When the 6-cation-layer CeO2(100) slab (fluorite, Fm-3m) in vacuum (1 added O (peroxo) per side per 29 Å² cell) is calculated with r²SCAN+rVV10 (remark: not checked against measurements), the surface energy (mean of both faces, relative to the crystal and free O2 at 0 K) is 1.68 J/m², the energy relative to the bulk cubic (fluorite, Fm-3m) phase and free O2 at 0 K is 515.7 meV per cation, the energy change from the bare film (per O added as a peroxide, taking up O2, negative if favorable) is -0.434 eV, the magnitude of the difference between its faces' vacuum levels is 0.00 eV and the change in ionisation energy from the bare film (from the bulk band edge, mean of both faces) is 0.30 eV.
We ran HSE06 on an O atom (bonded to 3 Al at 1.82 to 2.13 Å and 1 In at 2.13 Å; bonded to the added In; 4.0 Å into the amorphous Al2O3 from the interface) at In on Al's site (charge 0; 5.1 Å into the amorphous Al2O3 from the interface) in a stack of amorphous Al2O3 on amorphous InGaZnO4 (remark: one small model of the interface) and found that its intrinsic-atomic-orbital (IAO) charge of O (ground state) is -0.84 e.
When interstitial H near the interface of amorphous La2O3 on amorphous SiO2 (3.0 Å into the amorphous La2O3 from interface 2, bonded to 1 La + 1 O at charge +1, bonded to 3 La at charge -1) is calculated with HSE06 (remark: one site in one model; shallow levels aren't counted; its depth differs with its charge), the stable charge with the Fermi level at the VBM of amorphous La2O3 is 1 e and the stable charge with the Fermi level at the CBM of amorphous La2O3 is -1 e.
We ran PBEsol on r²SCAN geometries on an Ni atom dissolved interstitially in amorphous Si2N2O (charge state -1, E_F at midgap, averaged over the lowest-energy site of each cell) (remark: not checked against measurements; a learned potential made the glass; the guest binds to a flaw of the glass in some cells) and found that its solution energy (against bulk Ni) is 2.27 eV and its solution energy (against a free Ni atom) is -3.19 eV.
We ran binary-encounter-Bethe (BEB) theory on Hartree-Fock orbitals with an ωB97M-V threshold on gaseous Fe(acac)3 (name: tris(acetylacetonato)iron) (remark: not checked against measurements; its ionization threshold is unsure) and found that its total electron-impact ionization cross section at 10 eV is 1.15 Å², its total electron-impact ionization cross section at 12 eV is 2.43 Å², its total electron-impact ionization cross section at 15 eV is 5.23 Å², its total electron-impact ionization cross section at 20 eV is 13.6 Å², its total electron-impact ionization cross section at 30 eV is 27.6 Å² and its total electron-impact ionization cross section at 50 eV is 40.6 Å².
When the initially bare Cu2O(111) surface at HBr coverage of 4.8 nm⁻² (1.24 nm² slab cell) is calculated with r²SCAN+rVV10 (remark: a rebuilt layer, which a real surface needn't reach; from a provisional projection), the mean ICOHP of the intact back bonds to Cu, O before the modification (surface Cu bonded to 1 Br of the added atoms) is -1.29 eV and the mean ICOHP of the intact back bonds to Cu, O after the modification (surface Cu bonded to 1 Br of the added atoms) is -1.07 eV.
We ran HSE06 on an Os_In center in cubic indium sesquioxide (charge +2, spin 3/2, on the In site with 6 O at a mean 2.18 Å, about S6 symmetry, nucleus: O with 4 In at 2.11 to 2.25 Å, 4.01 Å from the atom with the most spin, mean of 6 alike) and found that its isotropic ¹⁷O hyperfine coupling a is -0.62 MHz, its axial ¹⁷O hyperfine coupling b (A∥ = a + 2b) is -0.25 MHz, its quadrupole coupling eQVzz/h of ¹⁷O is 1.75 MHz, its field-gradient asymmetry η is 0.58, its net spin on the atom (in its Voronoi cell) is 0.002 electrons and its net p spin on the atom (in its PAW sphere) is 0.002 electrons.
When a C atom (bonded to 2 H and 2 C) of intact adsorbed (3-aminopropyl)triethoxysilane on (0001) surface of ruthenium with every fcc hollow occupied by one hydrogen atom (coverage = 0.63/nm2) is calculated with PBEsol ΔSCF on r²SCAN+rVV10 geometries (remark: not checked against measurements; at best metastable, as a reacted form is lower; the hole is probably overscreened in this small cell), the core-level C 1s binding-energy shift (relative to C bonded to 2 H and 2 C in gaseous APTES, after adding the adsorbate-free surface's work function) is 0.07 eV.
When one impact of a neutral 50 eV Ar atom on Mo(110) with 0.5 ML O in threefold hollows, (2×1) (incident 75° off normal, on a line 1.74 Å from O 1.1 Å above the top and 1.92 Å from O 1.1 Å above the top, slab at 0 K, depth measured down from the highest host atom, negative above it) is calculated with r²SCAN molecular dynamics (remark: one trajectory, not a mean), the kinetic energy of the slab (at 26 fs) is 0.01 eV, the kinetic energy of the slab (at 30.2 fs) is 0.01 eV, the kinetic energy of the slab (at 55.9 fs) is 0.75 eV, the kinetic energy of the slab (at 75.1 fs) is 3.92 eV, the kinetic energy of the slab (at 97 fs) is 5.38 eV and the kinetic energy of the slab (at 125.5 fs) is 4.89 eV.
We ran RPBE//rev-vdW-DF2 on SiH2I2 adsorbed on Si-terminated C54-TiSi2(111) precovered with 8.8 Br per nm² (1.36 nm² cell) (remark: the same calculation in rev-vdW-DF2 missed its lab check on clean surfaces; the surface itself rearranges; the layer rearranges into a lower form than its reference; the layer has a lower arrangement that the search missed; the search may have missed a lower arrangement of the layer; may include a further rebuilding of the surface; the layer is metastable) and found that its adsorption energy (negative if bound) is 0.21 eV.
We ran HSE06 on r²SCAN geometries on an O atom (bonded to 2 In and 1 Ga; to 2 In, 1 Ga and 1 Zn without the defect; 2.37 Å from the defect) at an O vacancy (charge +2; the missing O was bonded to 4 In; nearest metals In at 2.2 Å, In at 2.4 Å, In at 2.5 Å, In at 2.7 Å and In at 3.6 Å) in amorphous In-Ga-Zn oxide (In:Ga:Zn = 4:1:1) (remark: such values missed their lab check; a learned potential made the glass) and found that its quadrupole coupling C_Q of ¹⁷O is 5.32 MHz.
When gaseous RhOF (name: fluorooxorhodium) is calculated with binary-encounter-Bethe (BEB) theory on Hartree-Fock orbitals with an ωB97M-V threshold (remark: not checked against measurements), the total electron-impact ionization cross section at 12 eV is 0.0714 Å².
We ran TASK on r²SCAN geometries on orthorhombic Pmc2₁ MgZnO2 with Mo at 2.6×10²¹ cm⁻³ on 12.5% of Mg sites (ordered alloy, periodic array of neutral dopants, at the undoped r2SCAN lattice, site symmetry 1, no spin-orbit coupling) (remark: not checked against measurements; the host is distorted throughout the cell; another form is close in energy, and other methods may prefer it) and found that its computed mean energy of the minority-spin impurity band in the gap (above the valence band edge) is 2.60 eV, its computed bottom of the minority-spin impurity band in the gap (above the valence band edge) is 2.28 eV, its computed top of the minority-spin impurity band in the gap (above the valence band edge) is 2.74 eV, its filling of the minority-spin impurity band in the gap is 100 %, its share on Mo of the minority-spin impurity band in the gap is 26 % and its share on Mo's neighbors of the minority-spin impurity band in the gap is 16 %.
When a Ga_C center in C (carbon) (Fd-3m, no. 227) (charge 0, spin 1/2, about C3v symmetry, nucleus: C with 4 C at 1.52 to 1.56 Å, 4.17 Å from the atom with the most spin, mean of 3 alike) is calculated with PBEsol on HSE06 geometries, the isotropic ¹³C hyperfine coupling a is 1.64 MHz, the axial ¹³C hyperfine coupling b (A∥ = a + 2b) is 2.43 MHz and the net spin on the atom (in its Voronoi cell) is 0.016 electrons.
We ran LDA on rutile-phase TiO2 containing 1 In in place of Ti and 1 F in place of O per 16 formula units (most stable of the configurations tested, unstressed, monoclinic Cm, axes as in ideal rutile with a ≤ b) (remark: the same calculation in r2SCAN+rVV10 missed its lab check; functionals disagree on how polar it is; the cell is polar, so this may be a frozen ferroelectric's response; undoped rutile TiO2 comes out much too soft) and found that its soft-mode frequency along a is 45 cm-1, its soft-mode frequency along b is 45 cm-1, its soft-mode frequency along c is 57 cm-1, its soft-mode share of the ionic permittivity along a is 0.48, its soft-mode share of the ionic permittivity along b is 0.48 and its soft-mode share of the ionic permittivity along c is 0.55.
We ran DD-r²SCAN on the As_Si–Mg_Si center in alpha-quartz silicon dioxide (P3221, no. 154) (most stable configuration of each charge state) (remark: not checked against measurements) and found that its relaxation volume (charge -1, Fermi level at the valence band top) is 12.9 Å³, its relaxation volume (charge -1, Fermi level at the conduction band bottom) is -7.8 Å³, its slope of the formation energy with tensile biaxial strain in the (001) plane (charge -1, Fermi level at the valence band top) is -66 meV/%, its slope of the formation energy with tensile strain under uniaxial stress along [100] (charge -1, Fermi level at the valence band top, minimum over orientations) is -52 meV/% and its slope of the formation energy with tensile strain under uniaxial stress along [100] (charge -1, Fermi level at the valence band top, maximum over orientations) is 13 meV/%.
We ran PBEsol on r²SCAN geometries on an extra Ir atom in amorphous sp²-bonded BN (charge q = 0, average of all cells) (remark: not checked against measurements; the glass is a bond-switching model; the guest binds to a flaw of the glass in some cells; the glass settles at the lowest site, which raises the barrier; a lower path may be missing) and found that its barrier to migrate 10 Å from its lowest site is 2.79 eV.
We ran HISS on gallium vacancy in the vicinity of the interface between a pseudomorphic In0.5Ga0.5As layer and InP(001) (5.2 Å into the In0.5Ga0.5As from interface 1, at a site bonded to 4 As, Fermi level at the VBM of In0.5Ga0.5As, against α-Ga) (remark: one site in one model; a hybrid's energy for a metal is a doubtful reference; not checked against measurements) and found that its formation energy (charge -2) is 5.17 eV and its formation energy (charge -3) is 5.87 eV.
We ran HISS on a Bi_Si center in sinoite (disilicon dinitride oxide) (net magnetization 0 μB (q = -1), 1 μB (q = -2)) (remark: it has rearranged away from the named sites; one charge is never the lowest (negative U); such values missed their lab check) and found that its emission width at 0 K (hole capture at charge -2) is 0.50 eV.
When Mg/W co-substituted HfO2 (monoclinic, P21/c) with cation fractions of 3.12% and 3.12%, respectively (zero external stress, random alloy modelled by one Hf30MgWO64 SQS) is calculated with r²SCAN+rVV10, the mean Bader charge of Mg is 1.78 e, the mean Bader charge of Hf is 2.72 e, the mean Bader charge of W is 3.14 e and the mean Bader charge of O is -1.35 e.
When SiH2N(C(CH3)(NCH3))(CH3) adsorbed on Ni/Si-terminated NiSi(010) (axes b < a < c) is calculated with rev-vdW-DF2 (remark: this method missed its lab check), the formation energy (against CH4(g), NH3(g), SiH4(g) and H2(g)) is 1.74 eV.
We ran HISS on an Ir_Sn center in cassiterite (stannic oxide) (net magnetization 2 μB (q = +1), 1 μB (q = 0)) (remark: this method missed its lab check) and found that its transition level above valence band (+1/0) is 2.09 eV and its transition level below conduction band (+1/0) is 1.96 eV.
We ran r²SCAN on K diffusing by the vacancy mechanism in TiN (titanium mononitride) (Fm-3m, no. 225) (on the Ti sublattice, in a pair with one Ti vacancy) (remark: not checked against measurements) and found that its solute-vacancy binding energy (positive if they attract) is 0.01 eV.
When a Zn atom (neighbours O at 1.94, 1.96, 2.00 and 2.03 Å; nearest metal Zn at 2.74 Å) in a-InZnO (In:Zn = 2:1) (quenched, defect-free, sample ID 8) is calculated with HSE06 ΔSCF on r²SCAN geometries (remark: not checked against measurements; a learned potential made the glass), the core-level Zn 2p binding-energy shift (relative to its element's mean in the defect-free film) is -0.50 eV.
When a Ga atom (bonded to 4 O and 1 H; to 4 O without the defect; 1.78 Å from the defect) at interstitial H (charge -1; as H on metal; nearest metals Ga at 1.6 Å, Ga at 1.8 Å, Ga at 2.9 Å, Ga at 3.1 Å and In at 3.2 Å) in a-InGaO (In:Ga = 1:2) is calculated with r²SCAN (remark: such values missed their lab check; a learned potential made the glass; usually not the lowest form at this charge; includes a lasting rearrangement of the glass; the sign means little, as η is near 1), the quadrupole coupling C_Q of ⁷¹Ga is 9.6 MHz and the field-gradient asymmetry η is 0.95.
When a recoiling Sb atom in Sb2Te3 (tetradymite structure, bonded to 6 Te, 140-atom cell at 0 K, at r2SCAN+rVV10's lattice, kicked along [-0.07 1 -0.93 -0.04], 44° from pointing at a bonded neighbour, on a line that passes 2.0 Å from the Sb atom 3.8 Å ahead, one trajectory after a recoil of 9.95 eV) is calculated with r²SCAN (remark: not checked against measurements), the energy stored in the relaxed damage is 2.70 eV.
We ran rev-vdW-DF2//r²SCAN+rVV10 on the reaction H2S(g) → SH* + H* (dissociative adsorption; SH goes to the Ga atom and H to the As atom) at two top atoms that face each other across a trough (bare Ga and bare As) on unpassivated clean GaAs(110) surface (in-plane supercell area 1.35 nm²) (remark: not checked against measurements) and found that its adsorption energy before reaction (negative if bound) is -0.74 eV and its reaction energy (from the separated reactants to the product) is -0.54 eV.
We ran RPBE//rev-vdW-DF2 on Ni(CH3C(CH2)CH3)(tmeda)Cl adsorbed on Al-terminated Ni2Al3(10-11) (tmeda: tetramethylethylenediamine) (remark: the same calculation in rev-vdW-DF2 missed its lab check; a pose with a barely broken bond is lower; some starts fell apart, so it may be short-lived) and found that its formation energy (against Ni(s), CH4(g), NH3(g), HCl(g) and H2(g)) is 10.68 eV.
We ran r²SCAN on an O atom (bonded to 3 In and 1 Ga; 2.60 Å from the defect) at interstitial H (charge +1; as a hydroxyl; nearest metals In at 2.6 Å, In at 2.6 Å, In at 2.8 Å, Ga at 2.8 Å and Ga at 3.0 Å) in amorphous In-Ga oxide (In:Ga = 2:1) (remark: not checked against measurements; a learned potential made the glass; without the cell's charged background, about 0.2 eV higher per unit of positive charge; with the core hole its sign may differ) and found that its initial-state O 1s binding-energy shift (relative to its element's mean in the defect-free film) is 0.19 eV and its initial-state O 1s binding-energy shift (relative to the same atom without the defect) is 0.07 eV.
When aniline adsorbed on 4H-SiC(000-1), with one H on each top C atom (intact molecule, surface coverage 1.02 nm^-2) is calculated with HSE06-D3//r²SCAN+rVV10 (remark: not checked against measurements), the adsorption energy (negative if bound) is -0.64 eV.
When an Au_i center in cubic boron monoarsenide (F-43m, no. 216) (each chemical potential set to the energy per atom of the pure element) is calculated with HSE06 (remark: a lower state may be missing; not converged with the cell's size; not checked against measurements), the formation energy with Fermi level at valence band top (charge -1) is 9.27 eV.
When Rh(100) with adsorbed NH2NH is calculated with r²SCAN+rVV10//rev-vdW-DF2 (remark: the same calculation in rev-vdW-DF2 missed its lab check), the formation energy (against NH3(g) and H2(g)) is 0.30 eV.